Calculated properties

The (100) surface of SrCaTe4 (P4/nbm) (thickness t = 13.7 Å) was studied in MACE-MPA-0 (machine-learned potential), where its surface formation energy equals 0.36 J/m^2.

Ti5In4Al (P4/mmm) was studied in PET-OMAD-S (machine-learned potential), where its ΔHf equals -0.25 eV per atom.

Within PET-OMat-S (machine-learned potential), Ge5Sb3 (Pm-3m) is found to have a K0 of 44 GPa.

The (100) surface of SrCaGe (P4/nmm) (thickness t = 12.2 Å) was studied in PBEsol+D3(BJ) (remark: doubtful: the gap is so narrow that the bands may be crossed or inverted), where its computed band gap Eg equals 0.03 eV.

The (10-11) surface of μ-W6Fe7 (thickness t = 12.0 Å) was studied in EAM (force field), where its surface formation energy equals 2.86 J/m^2.

Within MS-B86bl, the (110) surface of MgLa2Y (P4mm) (thickness t = 5.2 Å) is found to have a density of electronic states g(E) within roughly 0.2 eV on either side of the Fermi level of 1.516 states/eV per atom.

The (11-20) surface of Pt2NiSi4 (R-3m) (9.4 Å film) was studied in vdW-DF-cx (remark: doubtful: it includes the strain energy of another functional's geometry), where its surface formation energy equals 1.61 J/m^2.

The (100) surface of SrIrBN (P4/nmm) (thickness t = 16.9 Å) was studied in HSE06 hybrid DFT, where its computed band gap Eg equals 0.00 eV.

A Ga-for-Si substitution (Ga_Si) in NbSiSe (P4/nmm) (on 1 of 8 sublattice sites) was studied in HSE06+D3(BJ), where its density of electronic states g(E) within roughly 0.4 eV on either side of the Fermi level equals 0.352 states/eV per atom.

Within HSE06 hybrid DFT, the (100) surface of BaSrSi (Pnma) (thickness t = 16.8 Å) is found to have a surface formation energy of 0.51 J/m^2.

Within SOGGA, the (11-20) surface of BaCuZn2 (R-3m) (thickness t = 4.3 Å) (remark: doubtful: it includes the strain energy of another functional's geometry) is found to have a surface formation energy of 0.88 J/m^2.

The (100) surface of LaPd2SbP (P4/nmm) (thickness t = 4.5 Å) was studied in r²SCAN+SOC, where its computed band gap Eg equals 0.00 eV.

The (101) surface of magnesium indium selenide (I-42m) (thickness t = 20.7 Å) was studied in HSE06 hybrid DFT, where its average distance from each atom to its closest neighbor equals 2.559 angstrom, its film thickness (nucleus to nucleus) equals 19.87 angstrom and its minimum interatomic distance equals 2.451 angstrom.

Within HSE12, the (100) surface of Ir2Sn3 (C2/c) (thickness t = 9.9 Å) is found to have a computed band gap Eg of 0.00 eV.

Within SevenNet-l3i5 (machine-learned potential), Pb substituting for Nb (site 2 of 2) in monoclinic Nb6C5 (C2/m) (1 in 18) is found to have a substitutional energy of 5.79 eV.

The (001) surface of NiCu (C2/m) (thickness t = 4.2 Å) was studied in vdW-DF-cx, where its density of electronic states g(E) within roughly 0.2 eV on either side of the Fermi level equals 1.336 states/eV per atom and its largest local magnetic moment (spin contribution) equals 0.376 Bohr magnetons.

A neutral vacancy on the Cl sublattice (V_Cl) in double perovskite cesium sodium iron chloride (Fm-3m) (30 atoms per supercell) was studied in HSE06 hybrid DFT, where its net spin magnetic moment per cell equals 14 Bohr magnetons and its largest local magnetic moment (spin contribution) equals 4.198 Bohr magnetons.

The (11-20) surface of La2Pt3PdSn2 (P3m1) (4.6 Å film) was studied in GGA-PBEsol, where its density of electronic states g(E) within roughly 0.2 eV on either side of the Fermi level equals 0.586 states/eV per atom.

Within DD-RSH-CAM, a neutral C vacancy (site 1 of 2) in Si5C3 (I-42m) (40-atom cell) (remark: doubtful: the moment doesn't fit the electron count, so bands are partly filled on this k-mesh) is found to have a computed largest spacing between adjacent energy levels near the Fermi level of 0.469 eV, a computed ε(lowest unoccupied) − ε(highest occupied) of 0.000 eV, a net spin magnetic moment per cell of 1.75 Bohr magnetons and a largest local magnetic moment (spin contribution) of 0.083 Bohr magnetons.

The (100) surface of ScHfAg (Pnma) (thickness t = 9.5 Å) was studied in HSE06 hybrid DFT, where its work function equals 3.52 eV.

Li2CeN2 (P-3m1) was studied in r2SCAN meta-GGA, where its average volume per atom equals 12.0 Å3/atom.

Within HSEsol, the (010) surface of BaMg2S3 (Immm) (12.9 Å film) is found to have a computed minimum direct energy gap of 2.706 eV.

Within HSE12s, Ag3Sn4 (C2/m) is found to have a density of electronic states g(E) within roughly 0.2 eV on either side of the Fermi level of 0.340 states/eV per atom.

Within r²SCAN+D3(BJ), Ag2CuAlSn (Fmm2) is found to have a ΔHf of 0.18 eV per atom.